DFT results

Pt atom occupying an Ta site in amorphous Ta75Si25, site average; RPBE on r2SCAN geometries (remark: not checked against measurements; a learned potential made the glass; sites were chosen for an easy hop of the host's atom); E_bind to an adjacent Ta vacancy (> 0 for attraction): 0.18 eV; activation barrier for a jump into an adjacent vacant Ta site: 0.87 eV; activation energy of the vacancy hop relative to that of Ta itself (difference in barriers minus vacancy binding): 0.23 eV
Ga on Ta's site in amorphous Cu50Ta50, mean over sites; r2SCAN meta-GGA (remark: not checked against measurements; a learned potential made the glass; only 2 sites gave a value; sites were chosen for an easy hop of the host's atom); E_bind to an adjacent Ta vacancy (> 0 for attraction): -0.08 eV; activation barrier for a jump into an adjacent vacant Ta site: 0.26 eV
Si atom occupying an Ta site in amorphous Ta40W35Si25, site average; PBEsol on r2SCAN geometries (remark: not checked against measurements; a learned potential made the glass; some hops differ from the host atom's; only 2 sites gave a value; sites were chosen for an easy hop of the host's atom); E_bind to an adjacent Ta vacancy (> 0 for attraction): -0.04 eV; activation energy of the vacancy hop relative to that of Ta itself (difference in barriers minus vacancy binding): -0.70 eV
K atom occupying an Ta site in amorphous TaC, site average; RPBE on r2SCAN geometries (remark: not checked against measurements; a learned potential made the glass; some hops differ from the host atom's; sites were chosen for an easy hop of the host's atom); E_bind to an adjacent Ta vacancy (> 0 for attraction): 1.57 eV
Ir on Ta's site in amorphous Ta2N, mean over sites; PBEsol on r2SCAN geometries (remark: not checked against measurements; a learned potential made the glass; some hops don't start from their lowest state; only 1 site gave a value; sites were chosen for an easy hop of the host's atom); E_bind to an adjacent Ta vacancy (> 0 for attraction): 0.79 eV
Be on Ta's site in amorphous Ta4N5, mean over sites; PBEsol on r2SCAN geometries (remark: not checked against measurements; a learned potential made the glass; some hops differ from the host atom's; only 1 site gave a value; sites were chosen for an easy hop of the host's atom); E_bind to an adjacent Ta vacancy (> 0 for attraction): 0.15 eV
Pd atom occupying an Ta site in amorphous TaB2, site average; r2SCAN meta-GGA (remark: not checked against measurements; a learned potential made the glass; only 2 sites gave a value; sites were chosen for an easy hop of the host's atom); E_bind to an adjacent Ta vacancy (> 0 for attraction): 0.10 eV; activation energy of the vacancy hop relative to that of Ta itself (difference in barriers minus vacancy binding): -1.88 eV
B atom occupying an Ta site in amorphous TaC, site average; PBEsol on r2SCAN geometries (remark: not checked against measurements; a learned potential made the glass; some hops differ from the host atom's; sites were chosen for an easy hop of the host's atom); E_bind to an adjacent Ta vacancy (> 0 for attraction): -0.07 eV; activation energy of the vacancy hop relative to that of Ta itself (difference in barriers minus vacancy binding): -0.67 eV
Bi atom occupying an Ta site in amorphous Ta4N5, site average; PBEsol on r2SCAN geometries (remark: not checked against measurements; a learned potential made the glass; some hops differ from the host atom's; only 2 sites gave a value; sites were chosen for an easy hop of the host's atom); E_bind to an adjacent Ta vacancy (> 0 for attraction): -0.01 eV; activation energy of the vacancy hop relative to that of Ta itself (difference in barriers minus vacancy binding): -0.06 eV
Y atom occupying an Ta site in amorphous Ta50C25N25, site average; PBEsol on r2SCAN geometries (remark: not checked against measurements; a learned potential made the glass; only 1 site gave a value; sites were chosen for an easy hop of the host's atom); E_bind to an adjacent Ta vacancy (> 0 for attraction): 0.44 eV; activation barrier for a jump into an adjacent vacant Ta site: 1.05 eV; activation energy of the vacancy hop relative to that of Ta itself (difference in barriers minus vacancy binding): -1.18 eV
B atom occupying an Ta site in amorphous Ta39Al14N47, site average; RPBE on r2SCAN geometries (remark: not checked against measurements; a learned potential made the glass; only 1 site gave a value; sites were chosen for an easy hop of the host's atom); E_bind to an adjacent Ta vacancy (> 0 for attraction): -0.31 eV; activation energy of the vacancy hop relative to that of Ta itself (difference in barriers minus vacancy binding): -0.18 eV
Be atom occupying an Ta site in amorphous Ta50Si20N30, site average; PBEsol on r2SCAN geometries (remark: not checked against measurements; a learned potential made the glass; some hops differ from the host atom's; only 2 sites gave a value; sites were chosen for an easy hop of the host's atom); E_bind to an adjacent Ta vacancy (> 0 for attraction): -0.24 eV; activation energy of the vacancy hop relative to that of Ta itself (difference in barriers minus vacancy binding): -1.33 eV